Simulation summary

With r2SCAN+D3(BJ), we obtain for a Ce-for-Th substitution (Ce(Th)) in CaThBr6 (space group No. 51) (25% Ce-doped) an a-axis lattice constant of 9.082 Å, a lattice constant b of 4.214 Å, a c-axis lattice parameter of 12.16 Å, an average distance from the dopant site to its 8 nearest neighbors of 2.947 Å and a relative change in mean atomic volume of -0.506 %. Calculations on the (11-20) face of CaYTeSe (space group No. 160) (film 8.4 angstroms in thickness) with DFT-r2SCAN yield a γ_surf of 0.82 J/m2. With r2SCAN+rVV10, we obtain for a neutral Ge-on-S antisite defect (Ge(S)) in Ge4SSeTe2 (space group No. 160) (supercell size: 32 atoms) a calculated HOMO-LUMO energy gap ΔEHL of 0.000 eV. With DFT-HSE06, we obtain for gadolinium disilicate (Gd2Si2O7) (space group No. 14) a magnetization M of 1.27 μ_B/atom. With PET-OMAD-S (machine-learned potential), we obtain for Nb2W3Mo6 (space group No. 12) a cell volume per atom of 15.8 Å^3/atom. Calculations on Mn substituting for Ir in L12 TaIr3 (space group Pm-3m) (1 in 24) with DFT-PBEsol yield an a-axis lattice constant of 3.877 Å, an average distance from the dopant site to its 12 nearest neighbors of 2.721 Å and a relative change in mean atomic volume of -0.477 %. With DFT-PBEsol, we obtain for a neutral O vacancy defect (v(O)) (site 10 of 12) in PbBi3Fe3TiO12 (space group No. 1) (supercell size: 40 atoms) (remark: not the ground state) a total spin magnetic moment of the cell of 28 Bohr magnetons and a largest local spin magnetic moment μ_spin of 3.577 Bohr magnetons. Calculations on La3YBi4 (space group No. 65) with DFT-r2SCAN yield an electronic density of states near the Fermi level (within about 0.4 eV) of 0.123 states/eV per atom. Calculations on the (100) face of W2Mo13 (space group No. 2) (film 10.2 angstroms in thickness) with DFT-r2SCAN yield a mean nearest-neighbour (NN) spacing of 2.601 Å, an extent of the slab's atomic coordinates along the surface normal of 9.529 Å and a minimum interatomic distance of 2.509 Å. Calculations on a Ga-for-Pb substitution (Ga(Pb)) in tetragonal perovskite lead(II) titanate (16.7% Ga-doped) with DFT-r2SCAN yield an a-axis lattice constant of 3.832 Å, a c-axis lattice parameter of 4.500 Å and a relative change in mean atomic volume of 1.243 %. Calculations on the (110) face of K3Sb2 (space group No. 15) (film 12.9 angstroms in thickness) with r2SCAN+rVV10 yield an electronic density of states near the Fermi level (within about 0.2 eV) of 0.697 states/eV per atom. With rev-vdW-DF2, we obtain for a sheet of MoSeTe (space group No. 186) (2L) (remark: doubtful) a conduction band minimum below the vacuum level of 3.67 eV.